BeInAlSe₄ (I4̄) / DFT-LDA / harmonic average of the effective mass of holes over crystal directions: 0.330 m_e
CaIn2SnO6 (R3), at 3 GPa / HISS (remark: without LO-TO splitting) / highest optical phonon frequency at Γ: 676 cm⁻¹
KLaSe2 (R-3m) / WC / me*: 0.62 m_e
Zn₅S₂SeTe₂ (Cm) / PET-OMat-S (machine-learned potential) / formation enthalpy: -0.62 eV/atom
CaReF6 (R-3) / r2SCAN meta-GGA (remark: without LO-TO splitting) / highest optical phonon frequency at Γ: 650 cm⁻¹
Sn₂Ge₃Si₃ (Cm) / DFT (PBEsol) / bulk modulus K: 67 GPa
LiAuH₂ (R3̄m), under uniaxial strain of -1% in the [112̄0] direction / DFT-LDA / lowest zone-center optical phonon frequency (negative if imaginary): 242.3 cm⁻¹
elemental antimony (Sb) (P4/mmm) / CHGNet 0.3.0 (machine-learned potential) / highest zone-center phonon frequency of the computed cell: 66.43 cm⁻¹